r2SCAN+rVV10 run on amorphous Si40O40N18C10H14 cell representing SiOCN with 11 at.% H, reaction Si-C + HCl → Si-Cl + H-C of one molecule with one Si-C bond, at one 1.88 Å bond picked as typical, with the attacked Si bonded to 2 O and 2 C, and the leaving C to 2 H and 2 Si at angles of 106°, 107° and 120° to the bond, with the molecule beside it, before it reacts (remark: the glass is a bond-switching model) finished: net charge on the attacked Si by Bader partitioning = 3.00 e, Bader charge on the leaving C atom = -1.47 e, Bader charge of the molecule-derived Cl = -0.44 e, transferred-H Bader charge = 0.41 e
r2SCAN on HSE06 geometries run on aluminum nitride (AlN), vacancy–Y complex (V_Al–Y_Al), charge -2, spin 1/2, about Cs symmetry, nucleus: N with 3 Al at 1.86 Å, with the most spin finished: ¹⁴N nuclear quadrupole coupling constant = 4.84 MHz, site spin magnetisation (Voronoi-cell integration) = 0.745 electrons
r²SCAN run on amorphous In-Zn oxide (In:Zn = 5:1), In atom (neighbours O at 2.11, 2.11, 2.17 and 2.22 Å; H at 1.77 Å; nearest metal Zn at 3.18 Å; 1.77 Å from the defect) at an O vacancy holding one H (charge -1; as H on metal; the missing O was bonded to 3 In; nearest metals In at 1.9 Å, In at 2.0 Å, In at 3.4 Å, In at 3.5 Å and Zn at 3.5 Å) (remark: not checked against measurements; a learned potential made the glass; it may ionize in a larger cell; metals trap two of the electrons, and in HSE06 such forms are almost never as stable as charge +1; without the cell's charged background, about 0.2 eV higher per unit of positive charge; with the core hole its sign may differ) finished: initial-state In 1s core-level binding energy shift relative to the In average in the defect-free film = 0.34 eV, initial-state In 1s core-level binding energy shift relative to the same atom in the defect-free structure = 0.25 eV
r2SCAN+rVV10 run on isolated Pb adatom on single-layer hexagonal BN finished: shortest adatom–B bond length at the saddle point of the hop with the lowest activation energy = 3.19 angstrom, height above the topmost atom of the clean surface at the saddle point of the lowest-barrier hop = 3.05 angstrom, Bader partial charge at the lowest-barrier hop's transition state = 0.03 e, abs(ms) of the adatom from Hirshfeld partitioning, saddle point of the lowest-barrier hop = 1.77 Bohr magnetons
HISS run on silicon (Si), Si interstitial (Si_i), net spin 1 μB at charge +1 and 0 μB at charge 0, in a metastable form at charge +1 (remark: one charge is never the lowest (negative U); one vibration describes it poorly; such barriers missed their lab check, and real ones can be far lower) finished: electron capture barrier from Marcus theory (initial charge state +1) = 0.17 eV, ΔEb for h⁺ capture (Marcus), initial charge state 0 = 0.02 eV
r2SCAN+rVV10 run on lone Mn atom adsorbed on Ir(111) with both in-plane lattice constants expanded by 1.5% finished: shortest adatom–Ir bond length at the saddle point of the hop with the lowest activation energy = 2.46 angstrom, height above the topmost atom of the clean surface at the saddle point of the lowest-barrier hop = 1.99 angstrom, Bader partial charge at the lowest-barrier hop's transition state = 0.82 e, abs(ms) of the adatom from Hirshfeld partitioning, saddle point of the lowest-barrier hop = 4.51 Bohr magnetons
r2SCAN+rVV10 run on clean GaAs(110) surface with an adsorbed Fe_2 cluster, lowest flat-lying form (remark: an atom lies within the surface; the flat form isn't level) finished: minimum Fe–Fe distance within the cluster = 2.38 angstrom, minimum distance to surface As atoms = 2.33 angstrom, net Bader charge of the cluster = 0.61 e, Hirshfeld-partitioned net spin moment on the supported cluster = 4.9 Bohr magnetons, adhesion energy of the cluster to the support, without cluster relaxation energy (positive = attractive) = 4.24 eV
HSE run on monoclinic HfO2 (P21/c), C on O's site next to Ta on Hf's site, charge +2, spin 1/2, on the O site with 3 Hf at a mean 2.08 Å, about C1 symmetry, nucleus: Hf with 7 O at 2.04 to 2.30 Å, 3.07 Å from the atom with the most spin (remark: hardly checked against measurements for such a metal; the isotropic part lacks core polarization) finished: ¹⁷⁷Hf A-tensor eigenvalue of smallest magnitude = 12.5 MHz, intermediate-magnitude principal value of the ¹⁷⁷Hf hyperfine tensor = 12.8 MHz, largest-magnitude principal value of the ¹⁷⁷Hf hyperfine tensor = 15.6 MHz